DFT results

formula & space group & system & method & remark & result \\
\hline
BAs & F-43m & under a constant hydrostatic pressure of 8 GPa, in shear on (111) along [11-2], other stresses relaxed, stress and strain counted from the hydrostatic state & r2SCAN & not checked against measurements; another distortion may set in much earlier & ideal shear strength (first peak of the true stress) 21.8 GPa; engineering shear strain at the peak stress 49 % \\
BeSe & #216 & under (111)[$\bar{1}$$\bar{1}$2] shear, all other stress components relaxed & r2SCAN & this method missed its lab check & ideal shear strength (first peak of the true stress) 14.3 GPa; ratio of the ideal strength to the shear modulus 0.301 \\